Computed values

two-atom system of uncharged Ti and Sn in free space, lowest electronic state found, unrestricted calculation; scalar-relativistic PBE0 (remark: unlike r2SCAN's); number of excess majority-spin electrons at a distance of 2 Å: 2
reactant complex of the gas-phase abstraction Ru(cymene)(tmm) + OH → Ru(cyclo[C(CH(CH3)2)CHCHC(CH2)CHCH])(tmm) + H2O, doublet; cymene: p-cymene, tmm: trimethylenemethane; ωB97X-D3(BJ); relative entropy at 298 K and 1 bar (vs. separated reactants): -125.4 J/(mol K); additional inter-reactant Ru–O bond distance: 1.93 Å; Mayer bond index of the additional Ru–O bond joining the two reactants: 0.87; net charge of the first reactant fragment from Hirshfeld population analysis: 0.28 e; net spin population on the first reactant fragment: 0.91
TiN (titanium nitride) in Fm-3m, substrate-free layer, 4.02 nm thick, parallel to the (100) plane, 19 ML thick; RPBE on rescaled r2SCAN geometries (remark: this method missed its lab check on elements' work functions); electron work function: 2.76 eV
the gas-phase ligand exchange Pt(MeCp)(CH3)3 + Al(CH3)2Cl → Pt(MeCp)(CH3)2Cl + Al(CH3)3; r2SCAN-D4//ωB97X-D3(BJ) (remark: not checked against measurements); TS enthalpy at 298 K relative to separated reactants (singlet pathway, step 2 of 2): 62.4 kJ mol⁻¹
adsorbed NH₂ on Mo(321) with preadsorbed C at 9.0 atoms/nm², A = 1.11 nm²; RPBE//rev-vdW-DF2 (remark: the same calculation in rev-vdW-DF2 missed its lab check on clean surfaces; the surface itself rearranges; the layer rearranges into a higher form than its reference, and a lower one may exist; the search may have missed a lower arrangement of the layer; may include a further rebuilding of the surface); ΔE_form (ref. NH₃(g) and H₂(g)): -0.84 eV; change in adsorption energy relative to the clean surface (positive = weaker binding): 0.47 eV
wurtzite Al0.75Sc0.25N with B on 8.33% of the cation sites, (0001) film at +1% biaxial strain, one quasi-random Al32Sc12B4N48 cell; r2SCAN+rVV10 (remark: this method missed its lab check); in-plane optical dielectric constant (perpendicular to c): 4.91; ε∞ (E ∥ c): 5.10
alpha-quartz SiO2 in P3221, vacancy of O next to a vacancy of Si, charge -1, spin 1/2, about C1 symmetry, nucleus: O with 2 Si at 1.60 to 1.65 Å, 2.7 Å from the atom with the most spin; HSE06 hybrid DFT; isotropic ¹⁷O hyperfine constant A_iso: -5.69 MHz; anisotropic ¹⁷O hyperfine coupling constant b (A∥ = a + 2b): -1.72 MHz; e²qQ/h for ¹⁷O: -5.69 MHz; quadrupolar asymmetry parameter ηQ: 0.13; integrated spin magnetization in the atom's Voronoi volume: 0.009 electrons; s-projected spin magnetization within the atom's PAW sphere: 0.001 electrons
Si(001)-(2×1):H with rebonded SB steps, reaction BCl3(g) + H* → BCl2* + HCl(g) (exchange with a surface group; the two bonds swap partners) at a surface Si atom that is rebonded to a step, surface supercell of 4.73 nm²; HSE06-D3(BJ)//r2SCAN+rVV10 (remark: not checked against measurements); activation barrier from the adsorbed state: 1.41 eV; apparent activation energy (TS relative to the separated reactants): 1.02 eV; energy barrier of the reverse surface reaction, from adsorbed products: 0.76 eV; Ea,overall incl. desorption (largest energy increase from any state to a later one): 1.41 eV
amorphous In-Ga-Zn-O (In:Ga:Zn = 10:1:1), O atom (bonded to 3 In; 2.90 Å from the defect) at an O vacancy (charge +2; the missing O was bonded to 3 In; nearest metals In at 2.3 Å, In at 2.5 Å, In at 3.0 Å, In at 3.2 Å and In at 3.5 Å); r2SCAN meta-GGA (remark: not checked against measurements; a learned potential made the glass; without the cell's charged background, about 0.2 eV higher per unit of positive charge; with the core hole its sign may differ); initial-state chemical shift of the O 1s binding energy from its mean in the defect-free film: 0.29 eV; initial-state O 1s core-level binding energy shift relative to the same atom in the defect-free structure: 0.04 eV
bulk ScF3 in Pm-3m, etch reaction ScF3(s) + 2 PMe3(g) → ScF3(PMe3)2(g); RPBE//r2SCAN+rVV10 (remark: only r2SCAN+rVV10 has a lab check's verdict); ΔE_rxn per atom removed (overall reaction): 0.93 eV
clean (0001) surface of ruthenium, surface Ru atom (bonded to 9 Ru, and to N of the adsorbate; level with the adsorbate-free surface's top heavy atom) beside intact adsorbed 1,2,4-triazole, θ = 0.99 nm⁻²; r2SCAN ΔSCF on r2SCAN+rVV10 geometries (remark: its lab check passed, but had no case like this); Ru 3d5/2 binding energy (referenced to the Fermi level, calibrated to one measured line): 279.82 eV; Ru 3d5/2 BE shift from the substrate signal: -0.18 eV; ΔBE_initial(Ru 3d5/2) vs. substrate peak: -0.17 eV; final-state contribution to the Ru 3d5/2 core-level shift relative to the substrate peak: -0.01 eV
β-Si3N4 in P63/m, Sb on N's site, on the N site with 3 Si neighbours at a mean 1.74 Å, net spin 0 μB at charge +2 and 1 μB at charge +1, in a metastable form at charge +2; r2SCAN meta-GGA (remark: it has rearranged away from the named sites; one charge is never the lowest (negative U)); ΔQ (+2/+1): 2.66 amu^½ Å; largest shift in atomic position between the relaxed +2 and +1 charge states: 0.19 Å